F-terminated amorphous HfO<sub>2</sub> (6.7 F nm⁻²), surface F atom (bonded to Hf; accepting an H bond from O; 1.6 Å below the adsorbate-free surface's top heavy atom) beside intact adsorbed MeOH, θ = 0.84 nm⁻² by PBEsol ΔSCF on r²SCAN+rVV10 geometries (remark: its lab check passed, but had no case like this; one small patch, and a learned potential made the glass; the surface is metastable, as it has a lower form; a bond of the surface opens) -> F 1s binding energy (referenced to the vacuum level of the adsorbate-free surface, calibrated to one measured line) 690.88 eV